Computed values

PET-OMat-S+D3(BJ) (machine-learned potential) gives In8Se5S3 (Pm) an incompressibility of 28 GPa.
PBE+rVV10L gives Sr2FeNbO6 (strontium iron niobate) (P4/mmm) (remark: doubtful) a spin polarization ratio near the Fermi energy of -39.98 %.